DD-RSH-CAM run on Al3 N4 Y1 [Cm], substitutional Pd impurity at the Y site (Pd_Y), alloy with ordered site occupancies finished: d_min(Pd–N), q = -1 = 2.11 Å, magnitude of the Pd displacement from its lattice site for defect charge -1 = 0.09 Å, d_min(Pd–N), q = -2 = 2.10 Å, magnitude of the Pd displacement from its lattice site for defect charge -2 = 0.48 Å, d_min(Pd–N), q = -3 = 2.07 Å, magnitude of the Pd displacement from its lattice site for defect charge -3 = 0.72 Å